First-principles data

HSE gives a Ge dangling bond (backed by three O) near the interface of GeO2 on Ge(001) (3.7 Å into the amorphous GeO2 from interface 2, total charge 0, reaction: Ge-H + HCl → Ge-Cl + H2) (remark: one path at one site in one model; the reactants have a lower arrangement; not checked against measurements) a forward activation energy of 2.51 eV and an energy of reaction (final minus initial state) of 0.46 eV.